First-principles data

LDA predicts that Ca2MgPd2 (Immm) (+2.4% biaxial strain in the (001) plane) has a near-Fermi-level density of states (DOS, window half-width ≈ 0.2 eV) of 0.415 states/eV per atom, a strain energy of 10.33 meV/atom and an average in-plane stress (tensile positive) of 3.111 GPa. r²SCAN gives Au2SnIn (Fm-3m) a near-Fermi-level density of states (DOS, window half-width ≈ 0.2 eV) of 0.420 states/eV per atom and a Fermi-surface average of vF of 11.80 10⁵ m/s. HSE06 gives CaMg3Zn (I4mm) a near-Fermi-level density of states (DOS, window half-width ≈ 0.2 eV) of 0.524 states/eV per atom. GGA-PBEsol predicts that ordered Sn0.6Si0.4 (Imm2) (-1% uniaxial strain along [010]) has a near-Fermi-level density of states (DOS, window half-width ≈ 0.2 eV) of 0.084 states/eV per atom, a strain energy of 0.767 meV/atom and a uniaxial stress (tension positive) of -0.793 GPa. LDA predicts that Hf2CrMn3 (R-3m) (remark: doubtful) has a near-Fermi-level density of states (DOS, window half-width ≈ 0.2 eV) of 0.975 states/eV per atom, a degree of spin polarisation around EF of 31.71 % and a maximum spin magnetic moment on a single atom of 1.175 μ_B. LDA predicts that Mg2Sc6CO (Fm-3m) has a near-Fermi-level density of states (DOS, window half-width ≈ 0.2 eV) of 1.175 states/eV per atom. HSE06 predicts that WSnS2Se2 (P-3m1) has a near-Fermi-level density of states (DOS, window half-width ≈ 0.2 eV) of 0.170 states/eV per atom. LDA gives Ta2Cu (I4/mmm) (on the lattice of Ta2Pt) a near-Fermi-level density of states (DOS, window half-width ≈ 0.2 eV) of 0.798 states/eV per atom and a Fermi-surface average of vF of 4.515 10⁵ m/s.